Computed values

VSn [I4/mmm] by DFT (PBEsol) => resistivity from phonons at 300 K (in the basal plane) 30.27 μΩ cm, resistivity from phonons at 300 K (along c) 223.0 μΩ cm, electron-phonon coupling constant λ 0.456, electrons' mean free path at 300 K 3.513 nm
SrRhP (strontium rhodium phosphide) [P-6m2] by r2SCAN meta-GGA => energy of formation -1.03 eV per atom
ordered Mg$_{0.5}$Zn$_{0.5}$SiP$_2$ [I-4] by LDA (VWN) (remark: doubtful: it includes the strain energy of another functional's geometry) => energy of mixing from MgSiP2 and ZnSiP2 in the I-42d structure 18.24 meV/atom
intermetallic FeCo$_2$In$_2$Ga$_2$ [Fmmm] by r2SCAN meta-GGA (remark: doubtful) => mean distance from Ga to its 6 nearest neighbours 2.591 Å